According to PET-OMAD-S+D3(BJ) (machine-learned potential), rhombohedral yttrium oxide chloride has a G_VRH of 25.31 GPa, a Young's modulus (Voigt–Reuss–Hill average) of 65.18 GPa, a stiffness matrix element C11 of 137.9 GPa, a stiffness matrix element C12 of 54.70 GPa, a stiffness matrix element C13 of 21.89 GPa and a stiffness matrix element C33 of 53.01 GPa.
At the PBEsol level, trigonal MnLiKCl₆ [P312, #149] shows a G_VRH of 6.99 GPa, a Young's modulus (Voigt–Reuss–Hill average) of 18.23 GPa, a stiffness matrix element C11 of 29.72 GPa, a stiffness matrix element C12 of 12.25 GPa, a stiffness matrix element C13 of 10.37 GPa and a stiffness matrix element C33 of 18.91 GPa.
At the PET-OMat-S (machine-learned potential) level, tetragonal Mg₄KAs₃ [P4/mmm, #123] shows a G_VRH of 9.63 GPa, a Young's modulus (Voigt–Reuss–Hill average) of 25.71 GPa, a stiffness matrix element C11 of 77.59 GPa, a stiffness matrix element C12 of 13.57 GPa, a stiffness matrix element C13 of 6.85 GPa and a stiffness matrix element C33 of 38.21 GPa.
According to PET-MAD-S 1.6 (machine-learned potential), Y4AsN2Se [P2/m] has a G_VRH of 77.51 GPa, a Young's modulus (Voigt–Reuss–Hill average) of 186.9 GPa, a Poisson's ratio (Hill) of 0.206, a v_L (polycrystal) of 5.958 km s⁻¹, a v_t (polycrystal) of 3.626 km s⁻¹ and a Debye temperature from elastic constants of 447.5 K.
At the PET-OMat-S (machine-learned potential) level, ScTiCu [Cmmm] shows a G_VRH of 40.80 GPa, a Young's modulus (Voigt–Reuss–Hill average) of 106.0 GPa, a Poisson's ratio (Hill) of 0.299, a v_L (polycrystal) of 5.336 km s⁻¹, a v_t (polycrystal) of 2.859 km s⁻¹ and a Debye temperature from elastic constants of 367.3 K.
According to CHGNet 0.3.0 (machine-learned potential), orthorhombic TiWO₄ [Pnna, #52] has a G_VRH of 57.72 GPa, a Young's modulus (Voigt–Reuss–Hill average) of 156.0 GPa, a Γ-point frequency of the computational cell's topmost phonon branch of 645.1 cm-1, a Poisson's ratio (Hill) of 0.351, a v_L (polycrystal) of 5.716 km s⁻¹ and a v_t (polycrystal) of 2.739 km s⁻¹.
According to SevenNet-l3i5 (machine-learned potential), tetragonal UAsSe [I4/mmm, #139] has a G_VRH of 44.66 GPa, a Young's modulus (Voigt–Reuss–Hill average) of 113.9 GPa, a stiffness matrix element C11 of 135.8 GPa, a stiffness matrix element C12 of 62.78 GPa, a stiffness matrix element C13 of 53.98 GPa and a stiffness matrix element C33 of 148.9 GPa.
According to PET-MAD-S 1.6 (machine-learned potential), rhombohedral Mo₃NbSc₂ [R3̄m, #166] has a G_VRH of 58.39 GPa, a Young's modulus (Voigt–Reuss–Hill average) of 154.0 GPa, a stiffness matrix element C11 of 227.3 GPa, a stiffness matrix element C12 of 111.7 GPa, a stiffness matrix element C13 of 87.67 GPa and a stiffness matrix element C33 of 245.3 GPa.
According to MACE-MPA-0 (machine-learned potential), rhombohedral AlRh₃Ce₂ [R3̄m, #166] (cell parameters taken from La₂Rh₃Al) has a G_VRH of 35.23 GPa, a Young's modulus (Voigt–Reuss–Hill average) of 94.46 GPa, a stiffness matrix element C11 of 160.0 GPa, a stiffness matrix element C12 of 55.38 GPa, a stiffness matrix element C13 of 70.38 GPa and a stiffness matrix element C33 of 181.7 GPa.
At the SevenNet-0 (machine-learned potential) level, monoclinic B₂Al₁₀AsP₇Sb₄ [Cm, #8] shows a G_VRH of 21.37 GPa, a Young's modulus (Voigt–Reuss–Hill average) of 57.85 GPa, a Poisson's ratio (Hill) of 0.353, a v_L (polycrystal) of 5.358 km s⁻¹, a v_t (polycrystal) of 2.550 km s⁻¹ and a Debye temperature from elastic constants of 302.4 K.
At the r2SCAN level, tetragonal SnHg₂SiP₄ [I4̄, #82] (cell parameters taken from Hg₂GeSiP₄) shows a G_VRH of 37.33 GPa, a Young's modulus (Voigt–Reuss–Hill average) of 99.65 GPa, a stiffness matrix element C11 of 136.6 GPa, a stiffness matrix element C12 of 80.38 GPa and a stiffness matrix element C13 of 86.81 GPa.
At the PBEsol level, IrMn8 [I4/mmm] (on the lattice of IrNi8) shows a G_VRH of 156.0 GPa, a Young's modulus (Voigt–Reuss–Hill average) of 400.9 GPa, a stiffness matrix element C11 of 557.1 GPa, a stiffness matrix element C12 of 140.8 GPa, a stiffness matrix element C13 of 236.2 GPa and a stiffness matrix element C33 of 451.7 GPa.
According to PET-OMat-S (machine-learned potential), TiIrGa5 [P4/mmm] has a G_VRH of 37.72 GPa, a Young's modulus (Voigt–Reuss–Hill average) of 100.9 GPa, a stiffness matrix element C11 of 166.4 GPa, a stiffness matrix element C12 of 58.78 GPa, a stiffness matrix element C13 of 80.75 GPa and a stiffness matrix element C33 of 159.8 GPa.
According to rigid-ion Morse (force field), tetragonal Sr₂GeO₄ (strontium orthogermanate) [I4/mmm, #139] has a G_VRH of 61.79 GPa, a Young's modulus (Voigt–Reuss–Hill average) of 160.0 GPa, a Poisson's ratio (Hill) of 0.295, a v_L (polycrystal) of 6.144 km s⁻¹, a v_t (polycrystal) of 3.313 km s⁻¹ and a Debye temperature from elastic constants of 466.6 K.
At the SevenNet-l3i5 (machine-learned potential) level, hexagonal GaRhZr [P6̄2m, #189] shows a G_VRH of 21.93 GPa, a Young's modulus (Voigt–Reuss–Hill average) of 62.61 GPa, a stiffness matrix element C11 of 197.7 GPa, a stiffness matrix element C12 of 157.3 GPa, a stiffness matrix element C13 of 130.5 GPa and a stiffness matrix element C33 of 137.1 GPa.
At the PET-OMAD-S (machine-learned potential) level, CaCu [Pm-3m] shows a G_VRH of 20.72 GPa, a Young's modulus (Voigt–Reuss–Hill average) of 53.43 GPa, a stiffness matrix element C11 of 64.56 GPa, a stiffness matrix element C12 of 31.06 GPa, a stiffness matrix element C44 of 23.89 GPa and a Poisson's ratio (Hill) of 0.289.
According to PET-OMat-S (machine-learned potential), tetragonal NiFeZr₄ [I422, #97] has a G_VRH of 21.36 GPa, a Young's modulus (Voigt–Reuss–Hill average) of 60.06 GPa, a stiffness matrix element C11 of 141.8 GPa, a stiffness matrix element C12 of 125.1 GPa, a stiffness matrix element C13 of 71.79 GPa and a stiffness matrix element C33 of 144.0 GPa.
At the r2SCAN level, Sc2In3YN6 [P3m1] shows a G_VRH of 111.7 GPa, a Young's modulus (Voigt–Reuss–Hill average) of 280.1 GPa, a stiffness matrix element C11 of 368.8 GPa, a stiffness matrix element C12 of 113.0 GPa and a stiffness matrix element C13 of 95.97 GPa.
At the SevenNet-0 (machine-learned potential) level, trigonal Ni₇Ag₂Ru₃ [P3m1, #156] shows a G_VRH of 53.47 GPa, a Young's modulus (Voigt–Reuss–Hill average) of 147.1 GPa, a stiffness matrix element C11 of 296.7 GPa, a stiffness matrix element C12 of 197.6 GPa, a stiffness matrix element C13 of 122.7 GPa and a stiffness matrix element C33 of 298.6 GPa.
At the PBEsol level, hexagonal Y₂Mg₂O₅ [P6₃/mmc, #194] shows a G_VRH of 50.02 GPa, a Young's modulus (Voigt–Reuss–Hill average) of 132.5 GPa, a stiffness matrix element C11 of 213.1 GPa, a stiffness matrix element C12 of 133.9 GPa and a stiffness matrix element C13 of 63.10 GPa.
According to PBEsol, trigonal SnCsPBr₆ [P312, #149] has a G_VRH of 2.33 GPa, a Young's modulus (Voigt–Reuss–Hill average) of 6.57 GPa, a stiffness matrix element C11 of 18.79 GPa, a stiffness matrix element C12 of 15.66 GPa and a stiffness matrix element C13 of 9.25 GPa.
According to PBEsol, tetragonal HfSiS [P4/nmm, #129] has a G_VRH of 101.8 GPa, a Young's modulus (Voigt–Reuss–Hill average) of 248.6 GPa, a stiffness matrix element C11 of 273.2 GPa, a stiffness matrix element C12 of 91.03 GPa, a stiffness matrix element C13 of 87.02 GPa and a stiffness matrix element C33 of 262.5 GPa.
At the SevenNet-0 (machine-learned potential) level, monoclinic Ga₂Al₃P₂As₃ [Cm, #8] shows a G_VRH of 33.91 GPa, a Young's modulus (Voigt–Reuss–Hill average) of 88.39 GPa, a Poisson's ratio (Hill) of 0.303, an empirically predicted hardness H_V of 5.121 GPa, a v_L (polycrystal) of 5.655 km s⁻¹ and a v_t (polycrystal) of 3.005 km s⁻¹.
At the PET-OMat-S (machine-learned potential) level, tetragonal Ni₂PdPtMn₂ [P4/mmm, #123] shows a G_VRH of 59.56 GPa, a Young's modulus (Voigt–Reuss–Hill average) of 159.8 GPa, a stiffness matrix element C11 of 243.1 GPa, a stiffness matrix element C12 of 114.4 GPa, a stiffness matrix element C13 of 149.8 GPa and a stiffness matrix element C33 of 202.0 GPa.